Calculated properties

Formula	Case	Method	Remark	Result
a-Ga-Zn-O (cation ratio Ga:Zn = 1:1)	Zn atom (bonded to 4 O at 1.87 to 1.98 Å), quenched, defect-free, sample ID 5	HSE06 on r²SCAN geometries	such values missed their lab check; a learned potential made the glass	⁶⁷Zn NMR quadrupolar coupling parameter C_Q 27.3 MHz
a-Ga-Zn-O (cation ratio Ga:Zn = 1:5)	Zn atom (bonded to 4 O; 3.82 Å from the defect) at interstitial H (charge +1; as a hydroxyl; nearest metals Zn at 2.3 Å, Zn at 2.3 Å, Zn at 2.5 Å, Zn at 2.6 Å and Zn at 2.6 Å)	LAK on r²SCAN geometries	such values missed their lab check; a learned potential made the glass	⁶⁷Zn NMR quadrupolar coupling parameter C_Q 20.5 MHz
amorphous In-Zn oxide (In:Zn = 1:2)	Zn atom (bonded to 4 O; 3.90 Å from the defect) at an O vacancy with two H 4.3 Å away (charge 0; as two H on metals; the missing O was bonded to 4 In; the metals nearest to the vacant site are In at 2.2 Å, In at 2.7 Å, In at 2.7 Å, In at 2.9 Å and Zn at 3.0 Å)	HSE06 on r²SCAN geometries	such values missed their lab check; a learned potential made the glass; includes a lasting rearrangement of the glass	⁶⁷Zn NMR quadrupolar coupling parameter C_Q 12.3 MHz
amorphous Ga-Zn oxide (Ga:Zn = 1:2)	Zn atom (bonded to 4 O; 3.91 Å from the defect) at interstitial H (charge +1; as a hydroxyl; nearest metals Ga at 2.3 Å, Zn at 2.4 Å, Ga at 2.4 Å, Ga at 2.6 Å and Zn at 2.7 Å)	r²SCAN	such values missed their lab check; a learned potential made the glass	⁶⁷Zn NMR quadrupolar coupling parameter C_Q 42.8 MHz; quadrupolar asymmetry parameter ηQ 0.44